Simulation summary

compound; case; theory; remark; result
bare TiN(100) slab; "reaction [C8H18O3P]* + Mo(CO)6 → [C8H18O3P]Mo(CO)5* + CO at a full inhibitor layer of octylphosphonic acid (bound by OctPO3H2 → PC8H18O3* + ½ H2; 5.0 per nm²), less one molecule per cell,, supercell area 1.78 nm², p_gas = 10 Pa"; transition-state theory on rev-vdW-DF2//r2SCAN+rVV10; "not checked against measurements; from a constrained structure, not a true saddle; with estimated vibrations"; "Arrhenius activation energy of the reaction from the adsorbed state (250 °C) 3.75 eV; log10 of the rate constant of the reaction from the adsorbed state in s⁻¹ (250 °C) -25.5; log10 of the reaction probability per collision (250 °C) -38.8"
bare Ru(0001); "reaction [C8H20NSi]* + Hf(NMe2)4 → NMe2* + [C8H20NSi]Hf(NMe2)3* (Hf(NMe2)4 = tetrakis(dimethylamido)hafnium) at a full inhibitor layer of butyl(dimethylamino)dimethylsilane (bound by SiMe2(nBu)(NMe2) → SiC8H20N* + ½ H2; 1.9 per nm²), less one molecule per cell,, 1.57 nm² cell, gas at 10 Pa"; transition-state theory on optB88-vdW//r2SCAN+rVV10; "not checked against measurements; from a constrained structure, not a true saddle; the product can fall back, so it assumes a further step that takes 1 s; with estimated vibrations"; "log10 of the net rate per site in s⁻¹, ignoring competing reactions (150 °C) -16.8; log10 of the net rate per site in s⁻¹, ignoring competing reactions (250 °C) -13.8; log10 of the net rate per site in s⁻¹, ignoring competing reactions (350 °C) -14.2"
β-Si3N4(0001) with 6.0 OH and 6.0 NH per nm², carrying the product of O-H* + Ru(EtCp)(NC4H4) → O-Ru(EtCp)* + pyrrole; H2 adsorbed, 1.50 nm² cell; transition-state theory on ωB97M-V//r2SCAN+rVV10; "not checked against measurements; the slab has a lower form"; "Arrhenius activation energy of molecular desorption (250 °C) 0.49 eV; log10 of the rate constant of molecular desorption in s⁻¹ (150 °C) 9.4; log10 of the rate constant of molecular desorption in s⁻¹ (250 °C) 10.5; log10 of the rate constant of molecular desorption in s⁻¹ (350 °C) 11.3; log10 of the rate constant of molecular desorption in s⁻¹ (450 °C) 11.8"
methylated amorphous SiO2 (a model of SiOCH), with 2.8 Si-CH3 and 1.4 OH per nm², carrying the product of O-H* + Ru(EtCp)(NC4H4) → O-Ru(EtCp)* + pyrrole; reaction Ru(EtCp)* + H2 → RuH* + EtCpH, 1.45 nm² cell, gas at 10 Pa; transition-state theory on r2SCAN+rVV10; "not checked against measurements; from a constrained structure, not a true saddle; one patch of a glass that a learned potential made; the reference surface relaxed to a lower form; the slab may have a lower form; with estimated vibrations"; log10 of the reaction probability per collision (250 °C) -27.4
clean (110) facet of Mo; "reaction MoO2Cl2 → MoO2Cl* + Cl* at a full inhibitor layer of CF3C2H4SH (bound by CF3C2H4SH → C3H4SF3* + ½ H2; 5.9 per nm²), simulation cell cross-section 1.54 nm²"; optB88-vdW//r2SCAN+rVV10; "not checked against measurements; the inhibitors move aside, over an unknown barrier"; reaction energy (from the separated reactants to the adsorbed products) -1.87 eV
clean (111) facet of Cu; "reaction C8H18O3P* → C8H17* + HO3P* at a full inhibitor layer of octylphosphonic acid (bound by OctPO3H2 → PC8H18O3* + ½ H2; 5.4 per nm²), simulation cell cross-section 1.48 nm²"; optB88-vdW//r2SCAN+rVV10; "r2SCAN+rVV10 missed its lab check on layers' densities and losses; other bonds change too; the products may lie far above their lowest places"; reaction energy (to the adsorbed products) 2.37 eV
amorphous HfO2 with 6.7 F per nm²; "MoO2Cl2 adsorbed on a full inhibitor layer of (dimethylamino)trimethylsilane (bound by SiMe3(NMe2) + F* → C2H6N* + SiC3H9F; 2.5 per nm²), 1.19 nm² cell"; rev-vdW-DF2//r2SCAN+rVV10; "not checked against measurements; includes a rearrangement of the surface; one patch of a glass that a learned potential made; the slab has a lower form"; molecular adsorption energy (negative if bound) -1.00 eV
Ru(0001) surface covered by disordered RuO₂ with 3.8 OH/nm² (Ru native-oxide model); "reaction O-H* + Hf(NMe2)4 → O-Hf(NMe2)3* + HNMe2 (Hf(NMe2)4 = tetrakis(dimethylamido)hafnium) at a full inhibitor layer of pyridine (bound by pyridine → pyridine*; 1.9 per nm²), supercell area 1.57 nm², p_gas = 10 Pa"; transition-state theory on r2SCAN+rVV10; "not checked against measurements; one patch of a glass that a learned potential made; the reference layer relaxed to a lower form; with estimated vibrations"; "log10 of the net rate per site in s⁻¹, ignoring competing reactions (150 °C) 4.1; log10 of the net rate per site in s⁻¹, ignoring competing reactions (250 °C) 4.1; log10 of the net rate per site in s⁻¹, ignoring competing reactions (350 °C) 4.0"
clean (110) facet of W; "tricarbonyl(cycloheptatriene)molybdenum adsorbed on a full inhibitor layer of aniline (bound by aniline → C6H6N* + ½ H2; 2.7 per nm²), less one molecule per cell,, simulation cell cross-section 1.48 nm²"; rev-vdW-DF2//r2SCAN+rVV10; not checked against measurements; molecular adsorption energy (negative if bound) -1.09 eV
Si0.5Ge0.5(100), with OH on each dimer's Si and H on its Ge, on alternate sides of the row; reaction O-H* + Ru(EtCp)2 → O-Ru(EtCp)* + EtCpH (Ru(EtCp)2 = bis(ethylcyclopentadienyl)ruthenium), 1.22 nm² cell; optB88-vdW//r2SCAN+rVV10; "not checked against measurements; one random arrangement of the alloy"; "reaction energy (from the separated reactants to the adsorbed products) 0.00 eV; reaction energy (from the separated reactants to the separated products) 1.74 eV; reaction energy (from the separated reactants to the separated products, with the surface annealed) 1.17 eV; desorption energy of the gaseous product 1.74 eV"
CoSi₂(111) terminating in a Si-Co-Si sandwich layer, without adsorbates; "reaction MoCl5 → MoCl4* + Cl* at a full inhibitor layer of butanethiol (bound by BuSH → C4H9S* + H*; 3.6 per nm²), simulation cell cross-section 1.10 nm²"; rev-vdW-DF2//r2SCAN+rVV10; "not checked against measurements; from a constrained structure, not a true saddle; the adsorbed precursor is ionized, so this holds only at about one per cell"; activation barrier (from the adsorbed state) 0.35 eV
amorphous Al₂O₃ with 7.2×10¹⁴ OH/cm²; "MoCl5 adsorbed on a full inhibitor layer of octylphosphonic acid (bound by OctPO3H2 → OctPO3H2*; 4.5 per nm²), less one molecule per cell,, simulation cell cross-section 1.11 nm²"; r2SCAN+rVV10; "one patch of a glass that a learned potential made; the reference layer relaxed to a lower form; the slab has a lower form"; "shortest distance from the molecule's Cl to an inhibitor's H 2.75 Å; height of the precursor's Mo above the undisturbed layer's top heavy atom -6.0 Å; net Bader charge of the adsorbed molecule -0.01 e"